intermetallic Co7Al6 (I4/mmm) | GGA-PBEsol | bulk modulus: 195 GPa
B1 calcium monotelluride | r2SCAN+rVV10 | bulk modulus: 42 GPa [experimental value: bulk modulus = 42 GPa (NaCl type, mean cation polyhedral modulus, equals crystal's by symmetry)]